DFT results

PBEsol run on InGaBP₃ (112̄0) (space group P3m1, #156), 3.7-Å-thick slab finished: surface energy = 0.37 J/m²
MACE-MPA-0 (machine-learned potential) run on SnC₃Si₂₀ (space group P3m1, #156) finished: shear modulus (Hill average) = 34.15 GPa, Young's modulus (Hill average) = 89.70 GPa, elastic constant C11 = 122.6 GPa, elastic constant C12 = 58.70 GPa, elastic constant C13 = 51.39 GPa, elastic constant C33 = 154.7 GPa
PBEsol run on ReRu (space group R-3m), (10-10) surface, 6.3 Å film finished: density of states within about 0.2 eV of the Fermi level = 1.003 states/eV per atom
GLLB-SC run on ordered W₀.₅Mo₀.₅Se₁.₅Te₀.₅ (space group P2/m, #10) finished: calculated band gap = 1.11 eV